r2SCAN meta-GGA run on FeCo6In3 in P21/m, (102) surface finished: work function φ = 4.15 eV
r2SCAN meta-GGA run on tetragonal La2O in P4/mmm, (110) surface finished: work function φ = 2.43 eV
r2SCAN meta-GGA run on monoclinic Ti6BN3 in P2_1/m finished: crystal density = 4.96 g/cm^3, E_compound − E_competing phases = 98 meV/atom, E_coh = 6.22 eV atom⁻¹, DOS at the Fermi level = 0.48 per eV per atom
r2SCAN+rVV10 run on tetragonal Cd2Sr3Li5 in P4/mbm finished: cell volume per atom = 29.8 Å³ per atom
r2SCAN meta-GGA run on monoclinic Mn4Sr7BaGe8O4S24 in Cm finished: E_form = -1.47 eV atom⁻¹
r2SCAN+rVV10 run on monoclinic Bi5InCd2 in Cm finished: E_form = 0.10 eV atom⁻¹
r2SCAN meta-GGA run on rhombohedral ZrSc8N6 in R-3, F_i center finished: F–host binding energy for a single guest atom = 5.41 eV, volume change on inserting one F atom = -0.4 Å3, change in total magnetization of the cell upon insertion of one F atom = 0.00 Bohr magnetons
r2SCAN meta-GGA run on La2Pd2Al in C2/c, (11-1) surface finished: surface energy per unit area = 1.08 J/m²